formula; system; functional; remark; result
clean (0001) surface of cobalt; "surface Co atom (bonded to 9 Co, and to C and Mo of the adsorbate; level with the adsorbate-free surface's top heavy atom) beside intact adsorbed Mo(CO)6, at a coverage of 1.19/nm²"; RPBE ΔSCF on r2SCAN+rVV10 geometries; "its lab check passed, but had no case like this; its calibration, in a metal, may not carry over; at best metastable, as a reacted form is lower; about the mean of a spin-split line"; binding energy of the Co 2p3/2 photoemission line (zero at the Fermi level, calibrated using one measured line) 778.30 eV
adsorbate-free CoSi2(111) cut to expose an intact Si-Co-Si sandwich layer; "surface Co atom (bonded to 7 Si, and to Cl of the adsorbate; 0.5 Å below the adsorbate-free surface's top heavy atom) beside reacted InCl3 (split into Cl2In (on Co and Si) and Cl (on Co and Si)), at a coverage of 0.91/nm²"; r2SCAN ΔSCF on r2SCAN+rVV10 geometries; "its lab check passed, but had no case like this; its calibration, in a metal, may not carry over; other products may be lower"; binding energy of the Co 2p3/2 photoemission line (zero at the Fermi level, calibrated using one measured line) 778.31 eV
gaseous dicobalt hexacarbonyl tert-butylacetylene (CCTBA); "Co atom (bonded to 5 C and Co; one of 2 alike), isolated molecule"; r2SCAN ΔSCF on r2SCAN+rVV10 geometries; "its calibration, in a metal, may not carry over; less sure for a transition metal in a compound"; Co 2p3/2 binding energy (referenced to the vacuum level, calibrated to one measured line) 786.85 eV
Ir(111) with a quarter monolayer of O adsorbed at fcc hollows in a (2×2) pattern; "Co atom (in C10H10Co2O4; bonded to 3 C and Co, and to 4 Ir of the surface) of reacted dicobalt hexacarbonyl tert-butylacetylene (split into C10H10Co2O4 (on Ir), CO (on Ir and O) and CO2 (with O from the slab, with no bond to the surface)), at a coverage of 0.98/nm²"; r2SCAN ΔSCF on r2SCAN+rVV10 geometries; "its lab check passed, but had no case like this; its calibration, in a metal, may not carry over; other products may be lower; less sure for a transition metal in a compound"; binding energy of the Co 2p3/2 photoemission line (zero at the Fermi level, calibrated using one measured line) 778.91 eV
gaseous tricarbonyl(nitrosyl)cobalt (Co(CO)3(NO)); Co atom (bonded to N and 3 C), free molecule; r2SCAN ΔSCF on r2SCAN+rVV10 geometries; "its calibration, in a metal, may not carry over; less sure for a transition metal in a compound"; Co 2p3/2 binding energy (referenced to the vacuum level, calibrated to one measured line) 787.76 eV